formula, system, functional, remark, result
amorphous SiO2 surface bearing 4.1 Si-CH3 groups per square nanometer, "etch step (*O)3Si(CH3) + HF(g) + H2O(g) → (*O)2SiF(CH3) + *OH + H2O(g) (HF breaking the Si-O back bond, with H2O as the proton's relay), four-coordinate Si site, Si-O = 1.61/1.64/1.66 Å and Si-C = 1.84 Å in the initial state, 1.66 Å bond dissociates, 1.45 nm² periodic cell", transition-state theory on RPBE//r2SCAN+rVV10, r2SCAN+rVV10 missed its lab check on barriers; may include the release of crowding strain; one patch of a glass that a learned potential made; one site of one small amorphous model, log10 of the elementary-step rate constant in s⁻¹ from the adsorbed state at T = 25 °C -10.1; log10 of the elementary-step rate constant in s⁻¹ from the adsorbed state at T = 250 °C -1.4; log10 of the elementary-step rate constant in s⁻¹ from the adsorbed state at T = 600 °C 3.2
"Si(111), with one OH on each top Si atom", "reaction O-H* + MoO2Cl2 → O-MoO2Cl* + HCl (first ligand exchange), 1.15 nm² cell", transition-state theory on rev-vdW-DF2//r2SCAN+rVV10, r2SCAN+rVV10 missed its lab check on barriers, log10 k_ads→TS (k in s⁻¹) at 300 °C 7.1; log10 k_ads→TS (k in s⁻¹) at 400 °C 8.0
Si(001) surface with a 2×1 surface unit cell and H termination, "reaction GaCl3(g) + H* → GaCl2* + HCl(g) (exchange with a surface group; the two bonds swap partners) at a surface Ge atom next to Ge, 2.36 nm² surface cell", transition-state theory on ωB97M-V//r2SCAN+rVV10 with a CCSD(T) cluster correction, not checked against measurements, log10 k_ads→TS (k in s⁻¹) at 800 °C 7.3; log10 k_ads→TS (k in s⁻¹) at 1000 °C 8.3